{"compound": "monoclinic Ag2HgGeSe3Te", "space_group": "Cm, no. 8", "method": "PET-OMat-S (machine-learned potential)", "lowest zone-center optical phonon frequency (negative if imaginary) [cm⁻¹]": 21.46}
{"compound": "MoCo4Ga3", "space_group": "P4/mmm", "method": "PET-OMat-S (machine-learned potential)", "lowest zone-center optical phonon frequency (negative if imaginary) [cm⁻¹]": 89.77}
{"compound": "PbHg2Se2Te", "space_group": "Immm", "method": "PET-OMAD-S (machine-learned potential)", "lowest zone-center optical phonon frequency (negative if imaginary) [cm⁻¹]": -54.70}
{"compound": "monoclinic C20H8N2S4", "space_group": "P2_1, no. 4", "method": "rVV10", "lowest zone-center optical phonon frequency (negative if imaginary) [cm⁻¹]": 19.22}
{"compound": "Ag6HgGa", "space_group": "P4/mmm", "method": "DFT-PBEsol", "lowest zone-center optical phonon frequency (negative if imaginary) [cm⁻¹]": 64.05}
{"compound": "tetragonal Zn2SeO", "space_group": "P-4m2, no. 115", "method": "DFT-PBEsol", "lowest zone-center optical phonon frequency (negative if imaginary) [cm⁻¹]": 56.89}
{"compound": "monoclinic Cs2CaCd2S4", "space_group": "C2/m, no. 12", "method": "DFT-HSE06", "lowest zone-center optical phonon frequency (negative if imaginary) [cm⁻¹]": 36.84}
{"compound": "Cr4Al", "space_group": "I4/m", "method": "PET-OMat-S (machine-learned potential)", "lowest zone-center optical phonon frequency (negative if imaginary) [cm⁻¹]": 210.0}
{"compound": "IrSnTe4", "space_group": "P2/m", "method": "rVV10", "lowest zone-center optical phonon frequency (negative if imaginary) [cm⁻¹]": 65.24}
{"compound": "orthorhombic BaCo3O4", "space_group": "Cmmm, no. 65", "method": "PET-OMat-S (machine-learned potential)", "lowest zone-center optical phonon frequency (negative if imaginary) [cm⁻¹]": 65.58}
{"compound": "ScSbSe3", "system": "2D form, +1.6% biaxial strain in its plane", "method": "DFT-r2SCAN", "lowest zone-center optical phonon frequency (negative if imaginary) [cm⁻¹]": 51.35}
{"compound": "monoclinic InAl3N3Sb", "space_group": "Cm, no. 8", "method": "DFT-PBEsol", "lowest zone-center optical phonon frequency (negative if imaginary) [cm⁻¹]": 50.78}